Computed values

Crystal	Symmetry	Theory	Calculated absorber band gap in the cell [eV]
tetragonal MgHg2Cd2Te5	I-4m2, tetragonal	HSE06, with r²SCAN's spin-orbit correction	0.81